Task: estimate the r2SCAN+rVV10 result for RaLa2Br8 (C2/m).
Answer: n-type DOS effective mass 45 mₑ, 300 K effective density of conduction-band states N_C 7.7e+21 cm^-3, CB1–CB2 separation 0.00 eV, hole mass 2.4 mₑ, density of states effective mass of holes 4.9 mₑ and N_v at 300 K 2.7e+20 cm^-3

Q: What does r2SCAN+rVV10 give for Mg₃MnTe₄ (Pmn2₁, #31)?
A: The average Bader charge of Mg is 1.60 e, the average Bader charge of Mn is 1.00 e and the average Bader charge of Te is -1.45 e.

Task: estimate the HSE06 result for SrUO2(SeO3)2 (P-1).
Answer: calculated minimum direct band gap 3.79 eV, bandgap calculated with spin–orbit coupling (SOC) 3.57 eV and calculated direct gap E_g,dir with spin-orbit coupling included 3.59 eV

Q: What does r2SCAN give for A15 Ta₃Sb (remark: metallic, and in good metals electrons carry most of the heat)?
A: The K/G is 2.18, the longitudinal sound velocity v_L is 4.62 km s⁻¹, the shear wave velocity is 2.47 km s⁻¹, the mean acoustic wave velocity is 2.75 km s⁻¹, the Debye temp. is 311 K and the κ_ph,min is 0.77 W/m·K.

Q: What does HSE06 give for Cs₂Pd₄U₆S₁₇ (P4/mnc, #128)?
A: The calculated minimum direct band gap is 1.72 eV.

Q: What does r2SCAN give for Mg2MnTaN4 (P2/m)?
A: The real part of the dielectric function at 633 nm is 9.3 and the Im(ε) at 633 nm is 2.6.

Task: estimate the r2SCAN+rVV10 result for La₄SbSeS₂ (P2/m, #10).
Answer: free-carrier plasma frequency 3.00 eV, RMS Fermi velocity 4.74 ×10⁵ m/s, ρ·λ 27.3 ×10⁻¹⁶ Ω m², minimum plasma frequency 2.76 eV, ħω_p (max) 3.26 eV and resistivity × MFP along the best axis 23.3 ×10⁻¹⁶ Ω m²

Task: estimate the r2SCAN result for Gd₃Ag₃Ge₂Si (P6̄2m, #189).
Answer: nearest-neighbour bond length d(Ag–Si) 2.74 Å, nearest-neighbour bond length d(Ag–Ge) 2.77 Å and nearest-neighbour bond length d(Gd–Si) 2.98 Å

Task: estimate the r2SCAN result for ZrFeNi4 (F-43m).
Answer: ΔE_f -0.26 eV/atom

Q: What does r2SCAN + SOC give for BiZnO3 (R3)?
A: The spin-orbit-induced spin splitting in the valence band is 2 meV, the spin splitting Δ_CB is 0.00 meV and the conduction band spin splitting parameter α_c is 0.07 eV Å.

Task: estimate the r2SCAN result for CaMg₂In₉ (P4/mmm, #123).
Answer: average Bader volume of Ca 14.6 Å³, average Bader volume of Mg 8.3 Å³ and average Bader volume of In 29.6 Å³

Q: What does r2SCAN give for Ag₅ClF₄ (I4/m, #87)?
A: The average Bader volume of Ag is 18.0 Å³, the average Bader volume of Cl is 21.0 Å³ and the average Bader volume of F is 12.0 Å³.

Task: estimate the HSE06 result for KRuInH6 (P312).
Answer: calculated minimum direct band gap 3.33 eV and bandgap calculated with spin–orbit coupling (SOC) 3.23 eV

Q: What does r2SCAN+U shifted to the HSE06 gap give for BaCaFe4O8 (P-31m)?
A: The direct absorption onset at α = 1 μm⁻¹ is 4.76 eV, the calculated optical absorption onset relative to E_g is 0.02 eV, the direct absorption onset at α = 10 μm⁻¹ is 4.84 eV, the direct optical absorption coefficient α at λ = 589 nm is 0.00 per μm and the ideal solar cell efficiency for a 0.5 μm thick absorber with direct absorption only is 0.0 %.

Task: estimate the r2SCAN result for Cu₃VTe₂Se₂ (Cmm2, #35).
Answer: electron m* (∥ a) 1.6 mₑ, electron effective mass m_e* along the b direction 2.0 mₑ and m_e* along c 2.8 mₑ

Task: estimate the r2SCAN+rVV10 result for C₁₂H₉ClMnN₈ (P1̄, #2).
Answer: second-order elastic constant C44 6.4 GPa, second-order elastic constant C55 4.4 GPa, second-order elastic constant C66 6.0 GPa, second-order elastic constant C14 1.2 GPa, second-order elastic constant C15 -0.1 GPa and second-order elastic constant C16 -1.8 GPa

Task: estimate the r2SCAN+rVV10 result for RhBi₃Te (P2₁/m, #11).
Answer: Rh 4d PDOS per atom integrated over occupied states 8.4, occupied Rh 4d band centre relative to E_F -2.78 eV, Bi 6s PDOS per atom integrated over occupied states 1.9, occupied Bi 6s band centre relative to E_F -11.02 eV, Bi 6p PDOS per atom integrated over occupied states 2.9 and occupied Bi 6p band centre relative to E_F -3.24 eV

Task: estimate the r2SCAN result for K₂CuF₈ (C2/m, #12).
Answer: average Bader charge of K 0.92 e, average Bader charge of Cu 1.82 e and average Bader charge of F -0.46 e

Task: estimate the r2SCAN result for Ca₄AuSn₃ (P4/mmm, #123).
Answer: Au 5d PDOS per atom integrated over occupied states 9.8, occupied Au 5d band centre relative to E_F -4.73 eV, Sn 5s PDOS per atom integrated over occupied states 1.7, occupied Sn 5s band centre relative to E_F -7.14 eV, Sn 5p PDOS per atom integrated over occupied states 3.5 and occupied Sn 5p band centre relative to E_F -1.98 eV

Q: What does r2SCAN give for Pa₂ScB₆C₃ (P6/mmm, #191)?
A: The net μ_spin (SOC) is 0.00 μB per formula unit.

Task: estimate the r2SCAN result for Y5Pd2Te (I4/mcm).
Answer: product of resistivity and electron mean free path along the least favourable axis 32.9 ×10⁻¹⁶ Ω m²

Task: estimate the r2SCAN result for Sc₂Ti₄Al₃N₃ (C2/c, #15).
Answer: Sc 3d PDOS per atom integrated over occupied states 1.7, occupied Sc 3d band centre relative to E_F -2.57 eV, Ti 3d PDOS per atom integrated over occupied states 2.7, occupied Ti 3d band centre relative to E_F -2.58 eV, Al 3p PDOS per atom integrated over occupied states 2.5 and occupied Al 3p band centre relative to E_F -3.09 eV

Q: What does r2SCAN give for Ti₂CrCoPt₂Al₂ (P4̄m2, #115)?
A: The compression modulus is 188 GPa.

Task: estimate the r2SCAN+rVV10 result for Ba₄AsI₂Cl (P2/m, #10).
Answer: interband ε_2 at 0.5 eV 13, interband ε_2 at 0.75 eV 6.7, interband ε_2 at 1 eV 2.6, interband ε_2 at 1.25 eV 1.4, interband ε_2 at 1.5 eV 0.87 and interband ε_2 at 2 eV 0.69

Q: What does r2SCAN give for La₅Ir₂In (I4/mcm, #140)?
A: The average Bader volume of La is 26.4 Å³, the average Bader volume of Ir is 30.9 Å³ and the average Bader volume of In is 43.7 Å³.

Q: What does r2SCAN+rVV10 give for C₈H₇ClO₂S (P2₁/c, #14)?
A: The S 3p PDOS per atom integrated over occupied states is 3.9, the occupied S 3p band center relative to the valence band maximum is -2.93 eV, the Cl 3p PDOS per atom integrated over occupied states is 5.1 and the occupied Cl 3p band center relative to the valence band maximum is -3.40 eV.

Task: estimate the r2SCAN result for La₃Pt₇Ga₄ (C2/m, #12).
Answer: La 5d partial density of states at the Fermi level per eV per La atom 0.42, La 4f partial density of states at the Fermi level per eV per La atom 0.072, Pt 5d partial density of states at the Fermi level per eV per Pt atom 0.20, Ga 4s partial density of states at the Fermi level per eV per Ga atom 0.045 and Ga 4p partial density of states at the Fermi level per eV per Ga atom 0.37

Task: estimate the r2SCAN result for Ba₂Zn₃GaAl₄ (P4̄m2, #115).
Answer: C_abs/V of a small sphere in water (400–700 nm) 14 μm²/μm³ and C_abs/V of a small sphere in water (700–1350 nm) 6.8 μm²/μm³

Task: estimate the r2SCAN result for Ti₆AuGa₅ (Immm, #71) (remark: metallic, and in good metals electrons carry most of the heat).
Answer: K/G 1.74, longitudinal sound velocity v_L 5.51 km s⁻¹, shear wave velocity 3.15 km s⁻¹, mean acoustic wave velocity 3.50 km s⁻¹, Debye temp. 415 K and κ_ph,min 1.0 W/m·K

Q: What does r2SCAN give for Fr₂RbSiF₇ (Cmmm, #65)?
A: The ΔE_f is -3.29 eV/atom.

Q: What does r2SCAN+rVV10 give for Ac₂GeI₂ (P3̄m1, #164)?
A: The main component V_zz of the EFG tensor at Ac is 2.72 ×10²¹ V/m², the EFG asymmetry (Ac) is 0.00, the main component V_zz of the EFG tensor at Ge is 0.56 ×10²¹ V/m², the EFG asymmetry (Ge) is 0.00, the absolute value of eQV_zz/h at the germanium nucleus is 2.63 MHz and the frequency of the uppermost Ge NQR line is 0.439 MHz.

Q: What does r2SCAN + SOC give for C₉H₁₄ClNO₆ (C2/c, #15)?
A: The spin-orbit-induced spin splitting in the valence band is 0.00 meV, the α (VB spin splitting) is 0.00 eV Å, the spin splitting Δ_CB is 0.00 meV and the conduction band spin splitting parameter α_c is 0.00 eV Å.